First-principles data

CsTlSnF6 (P312) / TASK (remark: doubtful) / electron effective mass: 3.32 m_0
PtN2 (Pa-3) / mTASK / electron effective mass: 0.50 m_0
Ba2ScBiO6 (Fm-3m) / AK13 / electron effective mass: 0.52 m_0
C17H22B10 (P-1), at 2 GPa / rVV10 (remark: doubtful: the cell isn't fully relaxed) / electron effective mass: 3.45 m_0
dehydroxylated pyrophyllite (Al2Si4O11) (P-1) / r2SCAN+D3(BJ) / electron effective mass: 0.51 m_0
TiGeO4 (Cm) / PBEsol (remark: doubtful: two programs disagree under PBEsol) / electron effective mass: 6.86 m_0
ScSbSe3 (P21/m), +1.6% biaxial strain in the (001) plane, other dimensions held / HSE06+D3 / electron effective mass: 0.58 m_0
BeO2 (Pa-3) / TM / electron effective mass: 1.69 m_0
C8H12O4 (P-1) / rVV10 (remark: doubtful) / electron effective mass: 4.95 m_0
K2ScInO4 (P-6m2) / HSE06 / electron effective mass: 0.49 m_0
AsOF (Cc), +1% biaxial strain in the (100) plane / PBEsol+D3(BJ) / electron effective mass: 0.86 m_0
CdZnSi2O6 (P3m1) / mBJ / electron effective mass: 0.38 m_0
C5H8N4O4 (Cc), at 2 GPa / rVV10 / electron effective mass: 3.75 m_0
Ba2SeH2 (I4/mmm), -0.8% uniaxial strain along [100] / HSE06 / electron effective mass: 0.46 m_0
MgGeP2 (I-42d), +2% biaxial strain in the (001) plane / PBEsol+D3 / electron effective mass: 0.36 m_0
SnZnSSe (P3m1), +2% biaxial strain in the (0001) plane / TASK / electron effective mass: 0.55 m_0
LaAlF6 (Fm-3m), -1% uniaxial strain along [110] / HSE06 / electron effective mass: 0.63 m_0
MgCd2Zn2O5 (Cm) / BEEF-vdW / electron effective mass: 0.14 m_0
Pb6S5Se (C2/m) / r2SCAN (remark: doubtful) / electron effective mass: 0.17 m_0
Mg2MnCdSeTe3 (Pm) / EV93 (remark: not the ground state) / electron effective mass: 2.34 m_0
Lu2Hf2O7 (C2/m) / MGGAC / electron effective mass: 0.47 m_0
Ag2CdSiS2Se2 (C2), -1.6% uniaxial strain along [010] / HSE06 / electron effective mass: 0.18 m_0
Ca3Sc2O6 (I4/mmm) / PBEsol / electron effective mass: 1.49 m_0
ScAl3S4F4 (P3m1), on the lattice of Al3GaS4F4 / r2SCAN+rVV10 (remark: doubtful) / electron effective mass: 1.03 m_0
MgCd2Te3 (Cc), +1% uniaxial strain along [010], other dimensions held / LDA / electron effective mass: 0.09 m_0
Cs2NaIrO6 (Fm-3m) / r2SCAN / electron effective mass: 1.09 m_0
C16H8F6O6S2 (P-1), at 1 GPa / r2SCAN+rVV10 (remark: doubtful) / electron effective mass: 2.82 m_0
SnSeO (P31) / LDA / electron effective mass: 0.21 m_0
La3TiO4Cl5 (Pnma) / r2SCAN / electron effective mass: 2.40 m_0
K2Fe2AlGaH12 (C2) / PBEsol / electron effective mass: 1.32 m_0
RbIBr2 (R-3m), +2.4% uniaxial strain along [0001] / PBEsol / electron effective mass: 0.74 m_0
LiYRhSb (F-43m) / r2SCAN+rVV10 / electron effective mass: 0.38 m_0